Q: What does AM05 give for Sc2SiSe (space group R-3m)?
A: The density of states within about 0.2 eV of the Fermi level is 0.283 states/eV per atom and the mean Fermi velocity is 4.813 10⁵ m/s.

Task: estimate the DFT-PBEsol result for Ru3Ni (space group Pmm2).
Answer: bulk modulus 317 GPa

Task: estimate the DFT-PBEsol result for HT-TiPtGe.
Answer: elastic Debye temperature 360.6 K

Q: What does hybrid DFT (HSE06) give for LaYSe3 (space group Fdd2)?
A: The density is 4.810 g/cm³, the mean distance to the nearest neighbour is 2.893 Å, the lattice constant a is 8.542 Å, the lattice constant b is 11.88 Å, the lattice constant c is 25.30 Å and the mean distance from La to its 6 nearest neighbours is 2.988 Å.